[HSE12] cubic Si₄C₃Ge (space group P4̄3m, no. 215): calculated electronic band gap = 0.00 eV
[B1WC] monoclinic Ca₂SiO₄ (space group C2/c, no. 15): calculated electronic band gap = 6.13 eV
[HSE06] tetragonal KZn₄P₂As (space group P4/mmm, no. 123): calculated electronic band gap = 1.03 eV
[r2SCAN] monoclinic CuSn₂GaO₄ (space group C2/m, no. 12), +2% uniaxial strain along [001]: calculated electronic band gap = 1.25 eV
[vdW-DF-cx] monoclinic La₄AsPBr₄ (space group C2/m, no. 12): calculated electronic band gap = 0.00 eV
[r2SCAN] HfV3Ga2N2 (space group P3m1): calculated electronic band gap = 0.00 eV
[r2SCAN] orthorhombic MgNiZn (space group Imma, no. 74): calculated electronic band gap = 0.00 eV
[PBE0+SOC] orthorhombic In₃PAsSb (space group C222₁, no. 20): calculated electronic band gap = 0.97 eV
[r2SCAN0] cubic ZnSnF₆ (space group Fm3̄m, no. 225): calculated electronic band gap = 7.35 eV
[PBEsol+SOC] Mg2RuCd (space group Imm2), on the lattice of Mg2RuIn: calculated electronic band gap = 0.00 eV
[r2SCAN] rhombohedral CdPb₂Zn₂Se₅ (space group R3m, no. 160), on the lattice of CdHg2Zn2Se5: calculated electronic band gap = 1.09 eV
[HSE06+D3(BJ)] rhombohedral HfSn₂S₆ (space group R3̄, no. 148), at 2 GPa: calculated electronic band gap = 1.20 eV